DFT results

* ZrMoGe2Sb2 (P4mm): DFT-PBEsol bulk modulus 127 GPa
* Ga$_2$Na$_5$ (R$\bar{3}$m, no. 166): BEEF-vdW energy of formation 0.0 eV/atom
* Cu$_3$NbTi$_2$ (P$\bar{6}$m2, no. 187): DFT-PBEsol resistivity times mean free path, ρλ (along c) 8.422 10⁻¹⁶ Ω m²
* AgSTl (P4/nmm, no. 129): DFT (LDA) (remark: doubtful: the gap is so narrow that the bands may be inverted) hole mass (harmonic mean over directions) 0.567 m_e